Computed values

LaIrSiP [P4/nmm] was studied in OFR2 (remark: doubtful: the cell isn't fully relaxed), where its formation energy equals -1.24 eV/atom. Sr<sub>2</sub>Mn<sub>2</sub>OS<sub>2</sub>F<sub>2</sub> [I4/mmm] was studied in r2SCAN meta-GGA, where its largest spin moment on one atom equals 4.106 μB. Within PET-OMat-S (machine-learned potential), TaPt [R-3m] is found to have a bulk modulus of 213 GPa. NbIrCuAl [F-43m] was studied in PET-OMat-S (machine-learned potential) (remark: without LO-TO splitting), where its highest zone-center phonon frequency equals 269 cm-1.